fcc nickel(111) (5.9 Å film) was studied in DFT-PBE (remark: doubtful: it includes the strain energy of another functional's geometry), where its γ_surf equals 2.19 J/m2. When Ni (Fm-3m) is measured, the mean surface energy is 1.82 J/m².
Within hybrid DFT (HSE06), a neutral vacancy on the S sublattice (V_S) (site 2 of 3) in a sheet of ZrSSe (24-atom cell) (remark: doubtful: a hybrid seldom loses a moment, so this one has probably kept a false state from its start) is found to have a calculated largest eigenvalue gap in the neighborhood of the Fermi level of 1.601 eV, a calculated gap between the highest occupied and lowest unoccupied levels of 0.425 eV, a cell spin magnetic moment of 0.000 Bohr magnetons and a maximum local spin moment of 0.000 Bohr magnetons.
The (11-20) surface of Hf2CN (space group R-3m) (9.7 Å film) was studied in DFT (r2SCAN), where its vacuum work function equals 3.26 eV.
Te substituting for Se in In2SeS (space group P-6m2) (1 in 8) was studied in DFT (LDA) (remark: doubtful: it includes the strain energy of another functional's geometry), where its substitutional energy equals 0.59 eV.
Within DFT-PBE, a vanadium atom occupying a Hf lattice site in cubic HfFe2 (space group Fd-3m, cubic) (1 in 8) (remark: doubtful) is found to have a mean density of states in a window of roughly ±0.4 eV centred on EF of 0.973 states/eV per atom, an electron spin polarization in an energy window around EF of -14.34 %, a cell spin magnetic moment of 23.31 Bohr magnetons and a maximum local spin moment of 1.775 Bohr magnetons.
The (100) surface of AgCuAs2S2 (space group Pmn21) (7.6 Å film) was studied in RPBE (remark: doubtful: it includes the strain energy of another functional's geometry), where its γ_surf equals 0.23 J/m2.
Within DFT-PBE, δ-tungsten mononitride(11-20) (7.2 Å film) is found to have a vacuum work function of 4.48 eV. Experiment gives WN (phase not stated) a work function of 5 eV.
Neutral antisite Te on the Ga sublattice (Te_Ga) in trigonal In2GaTe2Se (space group P3m1, trigonal) (24-atom cell, from the pure elements) was studied in MACE-MPA-0 (machine-learned potential), where its defect formation energy equals 0.95 eV.